First-principles data

MgTi2Nb [P4/mmm], (110) surface, 7.0 Å film by HSE06 → electronic DOS in a window of about ±0.2 eV centered on the Fermi energy 1.083 states/eV per atom
Rh$_{5}$Zn [P4/mmm], (1 0 1) surface, 5.2 Å slab by PBEsol → electronic DOS in a window of about ±0.2 eV centered on the Fermi energy 1.646 states/eV per atom
Co$_{2}$Pd$_{2}$Ni$_{3}$ [Imm2] by r²SCAN+rVV10 → electronic DOS in a window of about ±0.2 eV centered on the Fermi energy 0.898 states/eV per atom, spin polarization P close to the Fermi level -71.10 %, maximum spin magnetic moment on a single atom 2.140 μB
Ni$_{2}$CuAl [Pmmm], (1 1 0) surface, 6.2 Å slab by r2SCAN → electronic DOS in a window of about ±0.2 eV centered on the Fermi energy 0.389 states/eV per atom
Ga$_{2}$GeBi [I$\bar{4}$2d], (1 1 0) surface, 8.5 Å slab by r2SCAN → electronic DOS in a window of about ±0.2 eV centered on the Fermi energy 0.128 states/eV per atom
LaY$_{4}$Se$_{5}$ [R$\bar{3}$m] by HSE06 → electronic DOS in a window of about ±0.2 eV centered on the Fermi energy 0.455 states/eV per atom
NiTi [Pnma], (0 1 0) surface, 4.1 Å slab by PBEsol → electronic DOS in a window of about ±0.2 eV centered on the Fermi energy 1.104 states/eV per atom
Sc$_{2}$MnFeCGe$_{2}$ [Cm], (0 1 0) surface, 5.5 Å slab by LDA → electronic DOS in a window of about ±0.2 eV centered on the Fermi energy 0.858 states/eV per atom, spin polarization P close to the Fermi level -7.72 %, maximum spin magnetic moment on a single atom 1.972 μB
Ru4CoAl5 [P4/mmm] by PBEsol → electronic DOS in a window of about ±0.2 eV centered on the Fermi energy 0.740 states/eV per atom
Au$_{2}$Cu [I4/mmm], (0 0 1) surface, 5.5 Å slab by r²SCAN+SOC → electronic DOS in a window of about ±0.2 eV centered on the Fermi energy 0.288 states/eV per atom
Y$_{4}$AgZn [P4/mmm], (1 1 0) surface, 10.0 Å slab by r2SCAN → electronic DOS in a window of about ±0.2 eV centered on the Fermi energy 1.219 states/eV per atom
ZrPtZnIn, (110)-oriented slab, thickness ≈ 9 Å by r2SCAN (remark: doubtful) → electronic DOS in a window of about ±0.2 eV centered on the Fermi energy 0.257 states/eV per atom
Mn$_{2}$Ga$_{2}$Si [P$\bar{3}$m1], (10$\bar{1}$0) surface, 10.4 Å slab by PBEsol → electronic DOS in a window of about ±0.2 eV centered on the Fermi energy 0.601 states/eV per atom, spin polarization P close to the Fermi level 12.94 %, maximum spin magnetic moment on a single atom 2.983 μB
BaDy$_{2}$NiO$_{5}$ [Immm] by TM → electronic DOS in a window of about ±0.2 eV centered on the Fermi energy 0.429 states/eV per atom, spin polarization P close to the Fermi level -69.96 %, maximum spin magnetic moment on a single atom 4.774 μB
Sr$_{4}$Zn [I4/m] by WC → electronic DOS in a window of about ±0.2 eV centered on the Fermi energy 0.981 states/eV per atom
Fe$_{2}$IrAl$_{3}$ [P4/mmm] by PBEsol → electronic DOS in a window of about ±0.2 eV centered on the Fermi energy 0.682 states/eV per atom, spin polarization P close to the Fermi level -63.76 %, maximum spin magnetic moment on a single atom 0.641 μB
Ag$_{8}$Cu [P$\bar{1}$], (1 0 0) surface, 9.4 Å slab by optB88-vdW → electronic DOS in a window of about ±0.2 eV centered on the Fermi energy 0.264 states/eV per atom
Fe$_{9}$Ge [C2/m], (0 1 0) surface, 4.0 Å slab by PBEsol → electronic DOS in a window of about ±0.2 eV centered on the Fermi energy 1.136 states/eV per atom, spin polarization P close to the Fermi level -48.15 %, maximum spin magnetic moment on a single atom 2.639 μB
Pd$_{3}$AgTe [P2$_{1}$/m], (0 1 0) surface, 4.7 Å slab by r2SCAN → electronic DOS in a window of about ±0.2 eV centered on the Fermi energy 0.573 states/eV per atom
TiCo$_{3}$ [I4/mmm], (1 0 0) surface, 5.3 Å slab by TASK (remark: doubtful) → electronic DOS in a window of about ±0.2 eV centered on the Fermi energy 0.809 states/eV per atom, spin polarization P close to the Fermi level -41.21 %, maximum spin magnetic moment on a single atom 2.011 μB
WPt$_{5}$ [Cmmm], (0 1 0) surface, 17.6 Å slab by HSE06 → electronic DOS in a window of about ±0.2 eV centered on the Fermi energy 0.645 states/eV per atom
RhPt3 [I4/mmm], (100) surface, 5.8 Å film by WC (remark: doubtful) → electronic DOS in a window of about ±0.2 eV centered on the Fermi energy 1.966 states/eV per atom
NbRh$_{8}$ [I4/mmm], (0 0 1) surface, 3.8 Å slab by HSE06 → electronic DOS in a window of about ±0.2 eV centered on the Fermi energy 1.111 states/eV per atom
HfCoAl2 [Cmcm], (001) surface, 6.6 Å film by HSE06 → electronic DOS in a window of about ±0.2 eV centered on the Fermi energy 0.480 states/eV per atom
Pd$_{2}$Ge$_{3}$ [Pnma], (0 0 1) surface, 9.5 Å slab by HSE06 → electronic DOS in a window of about ±0.2 eV centered on the Fermi energy 0.224 states/eV per atom
AgIn8 [I4/mmm], (100) surface, 14.7 Å film by PBEsol (remark: doubtful) → electronic DOS in a window of about ±0.2 eV centered on the Fermi energy 0.429 states/eV per atom
ZrTi2SnSe8 [C2/m], sheet, 1 layer by rVV10 → electronic DOS in a window of about ±0.2 eV centered on the Fermi energy 0.209 states/eV per atom
Ir2CuAl4 [R-3m] by r²SCAN+D3(BJ)+SOC → electronic DOS in a window of about ±0.2 eV centered on the Fermi energy 0.225 states/eV per atom
MoSi2-type Ti$_{2}$Pd by PBEsol → electronic DOS in a window of about ±0.2 eV centered on the Fermi energy 0.619 states/eV per atom, ⟨v$_{F}$⟩ 4.247 10⁵ m/s
CaMnRuGe$_{2}$ [I$\bar{4}$m2] by PBEsol → electronic DOS in a window of about ±0.2 eV centered on the Fermi energy 0.479 states/eV per atom, spin polarization P close to the Fermi level -8.08 %, Hill-averaged shear modulus G$_{H}$ 51.18 GPa, Hill-averaged Young's modulus 132.2 GPa, elastic modulus C$_{11}$ 154.5 GPa, elastic modulus C$_{12}$ 82.90 GPa
Mg2HfZn3, (101) film, about 12 Å thick ({310} on the underlying cubic axes), with Ca for the outermost Mg by PBEsol → electronic DOS in a window of about ±0.2 eV centered on the Fermi energy 0.553 states/eV per atom
LaCoAl [C2/m], (010) surface, 6.6 Å film by WC → electronic DOS in a window of about ±0.2 eV centered on the Fermi energy 0.829 states/eV per atom